| Formula | Theory | Remark | pKa (25 °C) | ΔG°_rxn(25 °C) [kJ/mol] |
|---|---|---|---|---|
| the aqueous equilibrium [Ru(NH3)5(H2O)]³⁺ ⇌ [Ru(NH3)5(OH)]²⁺ + H⁺ | ωB97M-V/SMD//B3LYP-D4 with 12 explicit outer waters | this method missed its lab check; the method's mean absolute error on like measurements is 1.6 log units | 1.7 | 9.5 |